Calculated properties

At the r2SCAN meta-GGA level, orthorhombic Ir₅Ge₃(100) surface (space group Pbam) shows a surface energy of 1.60 J m-2.
According to r2SCAN meta-GGA, monoclinic Bi₃GeVMoO₁₂(010) surface (space group Cc) has a surface energy of 0.47 J m-2.
At the r2SCAN meta-GGA level, the (221) surface of Zr3TaN2 (space group Cmcm) shows a surface energy of 2.49 J m-2.
According to r2SCAN+rVV10, tetragonal Be₂GeTe₄(114) surface (space group I4̄) has a surface energy of 0.58 J m-2.
According to r2SCAN+rVV10, triclinic Ga₃In₂Na₅O₁₀(12̄0) surface (space group P1̄) has a surface energy of 0.88 J m-2.
According to r2SCAN meta-GGA, orthorhombic WCs₃AsSe₃(010) surface (space group Pnma) has a surface energy of 0.16 J m-2.
At the r2SCAN meta-GGA level, monoclinic GaInF₄(010) surface (space group Cc) shows a surface energy of 0.43 J m-2.
At the r2SCAN+rVV10 level, tetragonal InLiI₂(101) surface (space group I4̄2d) (remark: perhaps lowered by a distortion) shows a surface energy of 0.18 J m-2.
At the r2SCAN meta-GGA level, antiperovskite PbSr₃N(100) surface shows a surface energy of 0.61 J m-2.
According to r2SCAN+rVV10, monoclinic ZnHg₂Te₃(331̄) surface (space group Cc) has a surface energy of 0.31 J m-2.
According to r2SCAN+U, tetragonal Ti₄MnSr₃O₁₂(100) surface (space group P4₂/nmc) (remark: may be polar) has a surface energy of 1.16 J m-2.
According to r2SCAN meta-GGA, the (10-15) surface of ZrMoN2 (space group P63/mmc) has a surface energy of 1.22 J m-2.